1. a single Cu adatom on Cu(100): GGA-PBEsol (remark: the same calculation in r2SCAN+rVV10 missed its lab check on barriers) hopping barrier along the easiest diffusion direction 0.630 eV, energy barrier for the exchange mechanism with a surface atom 0.918 eV